Calculated properties

HSE06 on r2SCAN geometries run on InP (F-43m) at a substitutional Hg doping level of 6.1×10²⁰ cm⁻³ (In-site dopant fraction x = 3.12%), ordered neutral dopants, r2SCAN+rVV10 lattice parameters of the pristine host, spin-orbit coupling neglected (remark: this method missed its lab check) finished: calculated change in the band gap on doping (between the host-like band edges) = -0.098 eV
RPBE run on Pb diffusion in bulk Rh (remark: the same calculation in r2SCAN missed its lab check) finished: energy of the substitutional Pb above the most stable state of Pb there = 0.00 eV, energy of the pair of substitutional Pb and a vacancy on Rh sites above the most stable state of Pb there = 1.20 eV
DFT-r2SCAN run on InGaZnO4 (R3m, #160), cleavage along the (0001) plane, ordered R3m structure (cation ordering), cleaved where atomic planes are 1.96 Å apart, O-terminated versus Ga/O-terminated surfaces (remark: on a k-mesh that may miss the band edges) finished: calculated band gap (at a rigid opening of 1.05 Å) = 0.00 eV, calculated band gap (at a rigid opening of 1.4 Å) = 0.00 eV, calculated band gap (at a rigid opening of 1.9 Å) = 0.00 eV, calculated band gap (at a rigid opening of 2.6 Å) = 0.00 eV, calculated band gap (at a rigid opening of 3.6 Å) = 0.00 eV
DFT-r2SCAN run on amorphous Ga2O3, O atom (bonded to 3 Ga at 1.79 to 2.19 Å), defect-free, quenched sample 7 (remark: such values missed their lab check; a learned potential made the glass; the sign means little, as η is near 1) finished: quadrupole coupling C_Q of ¹⁷O = 4.30 MHz, field-gradient asymmetry η = 0.94
RPBE//rev-vdW-DF2 run on dissociation of CH2CHCHCH2* into CH2CHCHCH* and H* on Si-terminated hexagonal MoSi2(10-11) (remark: not checked against measurements) finished: reaction energy (each species adsorbed separately) = 0.16 eV
ωB97X-D3(BJ) run on the reactant complex of the gas-phase protolysis Hf(N(CH3)2)3Cp + CH3OH → Hf(N(CH3)2)3(CH3O) + CpH, singlet finished: Hf-C distance (bond that the reaction breaks) = 2.50 Å, Hf-C Mayer bond order (bond that the reaction breaks) = 1.69, H-O distance (bond that the reaction breaks) = 0.98 Å, H-O Mayer bond order (bond that the reaction breaks) = 0.91, Hf-O distance (bond that the reaction forms) = 3.40 Å, Hf-O Mayer bond order (bond that the reaction forms) = 0.13
LAK on r2SCAN geometries run on indium gallium oxide (amorphous, 2 In per 1 Ga), O atom (bonded to 2 In and 1 Ga; 3.56 Å from the defect) at an O vacancy holding one H (charge +1; as H on metal; the missing O was bonded to 3 In and 1 Ga; nearest metals In at 2.2 Å, In at 2.2 Å, In at 2.2 Å, Ga at 2.3 Å and Ga at 4.0 Å) (remark: such values missed their lab check; a learned potential made the glass) finished: quadrupole coupling C_Q of ¹⁷O = 4.69 MHz
r2SCAN+rVV10 run on unpassivated clean InN(10-10) surface, neutral Sb atom on N's site, periodic surface cell, 1.61 nm² (remark: this method missed its lab check; includes a rearrangement of the surface) finished: segregation energy from the sixth atomic layer to the third atomic layer (negative if favourable) = -0.52 eV
rev-vdW-DF2 run on otherwise H-covered Si(110), band of the bend of SiH bonded to three Si (8 modes per cell) beside the reacting site before the step BCl3(g) → BCl2* + Cl* (at two bonded surface atoms (bare Si and bare Si)), 1.3 nm² cell (remark: not checked against measurements) finished: infrared intensity (per cell, field normal to the surface) = 4.6 km/mol
r2SCAN+rVV10 run on (001)-oriented polar orthorhombic Hf0.5Zr0.5O2 (space group Pca2_1) between short-circuited oxygen-terminated RuO2(100) electrodes, 8 cation planes thick, ordered alloy, rutile RuO2 strained to fit the film, abrupt single-domain model, polarization counted from cubic fluorite, with 1/2 O removed for each outermost cation at its top interface, polarized away from the top interface, at the interface that the polarization points away from (remark: not checked against measurements; the film reconstructed here) finished: areal density of contacts from the film's Zr to the electrode's O = 6.3 per nm², shortest length of contacts from the film's Zr to the electrode's O = 1.99 Å, mean length of contacts from the film's Zr to the electrode's O = 2.26 Å, areal density of contacts from the film's O to the electrode's Ru = 5.0 per nm², shortest length of contacts from the film's O to the electrode's Ru = 2.00 Å, mean length of contacts from the film's O to the electrode's Ru = 2.05 Å
r2SCAN ΔSCF run on 4H-SiC (P63mc, #186), W at an interstitial site (W_i), 4H polytype, charge +4, atom: W with 6 C at 1.87 to 2.67 Å and 5 Si at 2.26 to 2.49 Å, part of the defect (remark: such values missed their lab check, which had only other elements) finished: core-level W 4f binding-energy shift (relative to interstitial W at charge 0) = 4.17 eV, initial-state part of the W 4f shift (relative to interstitial W at charge 0) = 4.26 eV, final-state (screening) part of the W 4f shift (relative to interstitial W at charge 0) = -0.09 eV
PW6B95-D3(BJ)//ωB97X-D3(BJ) run on intermediate of the gas-phase reaction Hf(N(CH3)2)3Cp + Si(NH2)4 → Hf(N(CH3)2)2(NH2)Cp + Si(NH2)3(N(CH3)2), singlet, with both the old and the new bonds; second reactant: a molecular model of an amino group; surface modeled: silicon nitride (remark: not checked against measurements) finished: enthalpy at 298 K relative to the separated reactants = -57.5 kJ/mol
r2SCAN on r2SCAN+rVV10 geometries run on bare Mo(110) surface, intact adsorbed AlMeCl2, surface coverage 0.89 nm⁻² (remark: at best metastable, as a reacted form is lower) finished: work function with the adsorbate = 4.57 eV
HSE06 ΔSCF on r2SCAN+rVV10 geometries run on hydroxylated monoclinic ZrO2(-111), with 4.5 bridging OH per nm², C atom (bonded to 2 H and 2 C; one of 2 alike) of intact adsorbed BuNH2, coverage 0.75 per nm² (remark: its lab check passed, but had no case like this; a bond of the surface opens) finished: core-level C 1s binding energy (from the vacuum level of the adsorbate-free surface, calibrated to one measured line) = 289.72 eV
HISS run on one F atom replacing one O atom in amorphous In-Zn oxide (In:Zn atomic ratio 1:3), mean across sites (remark: a learned potential made the glass; not checked against measurements; a lower hop is often missed; one hop doesn't show how mobile it is) finished: lowest single-hop barrier (charge +1, F moves to another place) = 1.71 eV
ωB97M-V/SMD//B3LYP-D4 run on first intermediate in the aqueous cleavage of the Si-O bond of Si(CH3)2-O in the ring Si(CH3)2O(SiH2O) (a cluster model of a low-k organosilicate) by HF with H3O⁺, 3 further explicit waters, etchant at 1 mol/L, its parts already together, associative path; at this point: adduct finished: Si-O Wiberg bond order (bond to the leaving group) = 0.60, intrinsic atomic orbital charge on the central Si = 1.69 e, intrinsic atomic orbital charge on the leaving O = -0.96 e, Si-F Wiberg bond order (new bond) = 0.40